First-principles data

Ni5Pt3 (P4/mmm)
functional: r2SCAN meta-GGA
E_f: -0.09 eV atom⁻¹

MgTiO3 (P21/c)
functional: r2SCAN meta-GGA
E_f: -3.17 eV atom⁻¹
measured: MgTiO3 (geikielite, rhombohedral, R-3): formation enthalpy -3.2601 eV/atom (298 K)

RuTeS (P21/c)
functional: r²SCAN+rVV10
E_f: -0.49 eV atom⁻¹

ZnCO3 (P3121)
functional: r2SCAN meta-GGA
E_f: -1.53 eV atom⁻¹
measured: ZnCO3 (R-3c): formation enthalpy -810.7 kJ/mol (298 K)

Sc6NbTe7I7 (P321)
functional: r²SCAN+D4
E_f: -1.25 eV atom⁻¹

Pb2Ac2O7 (Fd-3m)
functional: r²SCAN+rVV10
E_f: -2.37 eV atom⁻¹

PbB2O4 (Ama2)
functional: r2SCAN meta-GGA
E_f: -2.18 eV atom⁻¹
measured: PbB2O4 (phase not stated): formation enthalpy -372 kcal/mol, or -2.305 eV/atom (298 K)

Mg2TiSn2Se8 (P212121)
functional: r2SCAN meta-GGA
E_f: -0.90 eV atom⁻¹

Sc2TaS6 (C2/m)
functional: r²SCAN+D4
E_f: -1.47 eV atom⁻¹

Mn3N (Pmma)
functional: r2SCAN meta-GGA
E_f: -0.35 eV atom⁻¹
measured: Mn3N (phase not stated): formation enthalpy -31.2 kcal/mol (298 K)

Zr4NbGe3 (I4/mcm)
functional: r2SCAN meta-GGA
E_f: -0.80 eV atom⁻¹

GaReO4 (C2/m)
functional: HSE06 hybrid DFT
E_f: -1.66 eV atom⁻¹

Ca2Si5N8 (Pmn21)
functional: HSE06 hybrid DFT
E_f: -1.26 eV atom⁻¹

Be2GeSiP4 (I-4)
functional: r²SCAN+rVV10
E_f: -0.40 eV atom⁻¹

Al7TiTa16O48 (Fmm2)
functional: r2SCAN meta-GGA
E_f: -3.06 eV atom⁻¹

AgCu2TaTe4 (P-42m)
functional: r²SCAN+rVV10
E_f: -0.27 eV atom⁻¹

Mg2Al7 (P-31m)
functional: r2SCAN meta-GGA
E_f: 0.03 eV atom⁻¹

Ag15ScInP15N32 (I-4)
functional: r²SCANh
E_f: -0.22 eV atom⁻¹

CuAlP4 (P42/n)
functional: r²SCAN+rVV10
E_f: -0.10 eV atom⁻¹

Cs2PdTe2 (Immm)
functional: r²SCAN+rVV10
E_f: -0.98 eV atom⁻¹

Ag12TcAs3Se16 (Cm)
functional: r²SCAN+rVV10
E_f: -0.08 eV atom⁻¹

TlNdP2S7 (P21/c)
functional: r²SCAN+rVV10
E_f: -0.90 eV atom⁻¹

realgar (As4S4)
functional: r²SCAN+rVV10
E_f: -0.14 eV atom⁻¹
measured: formation enthalpy -138.1 kJ/mol, or -0.1789 eV/atom (298 K)

MnAt2 (P-3m1)
functional: r²SCAN+rVV10
E_f: -0.58 eV atom⁻¹